DFT results

| Compound | System | Method | Remark | Defect level (-1/-2) above E$_{V}$ of 4H-SiC [eV] |
|---|---|---|---|---|
| C interstitial (C_i) near the interface, nitrided SiO$_{2}$ on 4H-SiC polar faces | 1.8 Å into the amorphous SiO2 from interface 1, the Si face, (0001), of 4H-SiC against nitrided SiO2, bonded to 1 C + 1 H at charge +2, bonded to 1 C + 2 Si at charge -2 | DFT (r2SCAN) | one site in one model; one charge is only metastable; not converged with the cell's size; the same calculation in HSE06 missed its lab check | 2.94 |